We ran DFT (PBEsol) on Sc4MnCrCo6 [#12] and found that its mean separation ⟨d⟩ between manganese and its 8 closest neighbors is 2.590 Å and its mean separation ⟨d⟩ between chromium and its 8 closest neighbors is 2.553 Å. When Mn3VCr3Ru [Pmmm] is calculated with DFT (PBEsol) (remark: doubtful), the mean separation ⟨d⟩ between manganese and its 8 closest neighbors is 2.475 Å.